Calculated properties

- thermal ALD of Ir on Ir(100) from Ir(CH2CHCHCH2)Cp, then O3, then H2, doses: 10 Pa for 2 s then 100 Pa for 10 s then 100 Pa for 10 s, with 5 s purges: a mean-field microkinetic model on r2SCAN+rVV10//rev-vdW-DF2 (worse than guessing on published processes) (remark: this model missed its lab check; the model has no sink for the precursor's carbon, so any that stays limits growth) lowest temperature of the ALD window (scanned from 50 to 400 °C) 50 °C